SCAN gives Cs2O [Pnma] an energy relative to the R-3m phase of 54.52 meV per atom. PBEsol+D3(BJ) predicts that orthorhombic AuBa2N [Cmcm, orthorhombic] (remark: doubtful: it includes the strain energy of another functional's geometry) has an energy relative to the R-3m phase of -15.28 meV per atom. r2SCAN+SOC gives orthorhombic MoHf4 [Fmmm, orthorhombic] (remark: doubtful: it includes the strain energy of another functional's geometry) an energy relative to the R-3m phase of 115.1 meV per atom. WC gives tetragonal InNa5F8 [I-4, tetragonal] (remark: doubtful: it includes the strain energy of another functional's geometry) an energy relative to the R-3m phase of 26.06 meV per atom. r2SCAN gives CuPt-ordered In0.5Ga0.5Sb [R3m, rhombohedral] an energy relative to the R-3m phase of -228.7 meV per atom. LDA predicts that rhombohedral phosphorus [R-3m, rhombohedral] (initial space group C2/m) (remark: doubtful: it includes the strain energy of another functional's geometry) has an energy relative to the R-3m phase of 0.02 meV per atom. LDA predicts that trigonal sodium oxide [P-3m1, trigonal] (remark: doubtful: it includes the strain energy of another functional's geometry) has an energy relative to the R-3m phase of 72.43 meV per atom. MS-B86bl gives cubic VCsCl6 [F-43m, cubic] an energy relative to the R-3m phase of -15.71 meV per atom.